First-principles data

With PBEsol+D3, we obtain for Cd2AsBr (space group I-42d) a cell volume per atom of 28.8 A^3/atom.
With LDA+U, we obtain for Cu2AlGaCl8 (space group C2) (remark: doubtful: it includes the strain energy of another functional's geometry) a ΔE_mix vs. I-4 CuGaCl4 and I-4 CuAlCl4 of 0.043 meV/atom.
Calculations on Ga2CO (space group P-4m2) with DFT (PBEsol) yield a cell volume per atom of 12.1 A^3/atom.
With optB86b-vdW, we obtain for Mo3SSe4Te (space group Cm, No. 8) ((100) biaxial strain, ε = -3.6%) a calculated energy band gap of 0.79 eV.
Calculations on ZnGePAs (space group Cm, No. 8) with SG4 yield a calculated energy band gap of 0.00 eV.
Calculations on Nb3WO8 (space group Pm-3m) (+2.4% uniaxial strain along [111], other dimensions held) with SevenNet-l3i5 (machine-learned potential) yield an energy difference ΔE with respect to the unstrained lattice of 5.592 meV/atom and an applied uniaxial stress (σ > 0 for tension) of 6.929 GPa.
Calculations on A15 V3Ge (space group Pm-3n) (+2.4% uniaxial strain along [110], other dimensions held) with HSE06 hybrid DFT yield a N(E) within ~0.2 eV of E_F of 0.854 states/eV per atom, an energy difference ΔE with respect to the unstrained lattice of 5.382 meV/atom and an applied uniaxial stress (σ > 0 for tension) of 6.703 GPa.
Calculations on CaPbTeBr2 (space group P2/m, No. 10) with optB88-vdW yield a m_h* (harmonic average over directions) of 0.833 mₑ, a G_H of 11.68 GPa, a Young's modulus (Voigt–Reuss–Hill average) of 29.86 GPa, a frequency of the highest optical mode at Γ in the computed cell of 200.0 cm-1, a ΔE_mix vs. R-3m Pb2TeBr2 and R-3m Ca2TeBr2 of -0.661 meV/atom and a polycrystalline Poisson's ratio ν (Hill average) of 0.278.
Calculations on Sc2InN3 (space group Immm, No. 71) (10 GPa) with B3PW91 yield a calculated smallest direct gap of 3.224 eV.
With DFT (PBEsol), we obtain for ZnSc2GeN4 (space group Pm, No. 6) (remark: without LO-TO splitting) a highest phonon wavenumber at q = 0 (without LO–TO splitting) of 708 cm-1.
With HISS, we obtain for Sn2GaO (space group R3m) a calculated energy band gap of 0.00 eV.
With HISS+SOC, we obtain for sodium hexafluorotantalate (space group P42/mcm, No. 132) a calculated energy band gap of 9.36 eV.
With DFT (PBEsol), we obtain for HfV3C2N2 (space group P3m1, No. 156) an E_form of -0.71 eV/atom.
With vdW-DF3-opt1, we obtain for InGaAlPTe3 (space group Cm, No. 8) a ΔE_mix vs. Cm Ga2AlPTe3 and Cm In2AlPTe3 of 0.379 meV/atom.
Calculations on Li2SrSnTe2Se2 (space group Fmm2, No. 42) with r2SCAN+D3(BJ)-ATM (remark: doubtful: it includes the strain energy of another functional's geometry) yield an E_form of -1.16 eV/atom.
Calculations on LiZrPdAl (space group F-43m, No. 216) with vdW-DF-cx yield a m_h* (harmonic average over directions) of 0.867 mₑ, a G_H of 71.06 GPa, a Young's modulus (Voigt–Reuss–Hill average) of 178.4 GPa, a C11 of 179.4 GPa and a C12 of 92.55 GPa.